Calculated properties

FeAl₂Cd₄ in C2/m, no. 12 | mBEEF (remark: doubtful: it includes the strain energy of another functional's geometry) | ΔH_mix relative to FeAl₆ (Cmcm) and FeCd₆ (Cmcm) 97.20 meV/atom